According to r2SCAN, Os2 Pa1 in Cmc2$_1$ has a B$_0$ of 253 GPa. According to r2SCAN, N1 P1 Ti2 in P6$_3$/mmc has a V/N of 12.1 Å³ per atom. At the r2SCAN level, Al3 Si1 Sr1 in I4mm shows a V/N of 21.2 Å³ per atom. At the Boltzmann equation in PET-MAD, on a structure that the potential relaxed and DFT didn't level, S3 Se1 Zn4 in P$\bar{4}$3m (temperature: 300) shows a coherence (tunnelling) conductivity normalised to total κ$_L$ at room temperature (BTE, MLIP force constants) of 1.00 %, a τ$_{4ph}$⁻¹/τ$_{tot}$⁻¹ for heat-carrying phonons at room temperature (machine-learned potential, Boltzmann equation) of 13.0 %, a thermal-conductivity-weighted median phonon mean free path at room temperature from the BTE with a machine-learning interatomic potential of 279.8 nm, a κ$_{ph}$(300 K) along a from Boltzmann transport with a machine-learned force field of 20.98 W m⁻¹ K⁻¹, a lattice thermal conductivity along the b axis at room temperature from the Boltzmann transport equation with a machine-learning potential of 20.98 W m⁻¹ K⁻¹ and a lattice contribution to the c-axis thermal conductivity at room temperature from Boltzmann transport theory with a machine learning potential (MLP) of 20.98 W m⁻¹ K⁻¹. At the r2SCAN level, Al2 Li4 Nb4 O25 Ti5 in P1 shows a net spin moment of 0.00 μ_B/atom. According to r2SCAN+U, ditungsten pentoxide in C2/c has a calculated density of 9.02 g/cm³ and an energy above the convex hull of competing phases of 59 meV per atom. At the HSE06 level, beryllium phosphorus nitride in P2$_1$/m shows a theoretical smallest direct gap of 4.38 eV. According to r2SCAN, TaMnCo2 in Fm-3m has an E$_f$ of -0.29 eV atom⁻¹.